Calculated properties

When In3Al2NP4 (Cm, #8) is calculated with DFT (PBEsol) (remark: doubtful), the hole mass (harmonic mean over directions) is 0.185 m_e. We ran DFT-LDA on Sn2GeSe4 (C2/m, #12) and found that its transverse speed of sound in a polycrystal is 1.764 km/s and its elastic Debye temperature is 202.2 K.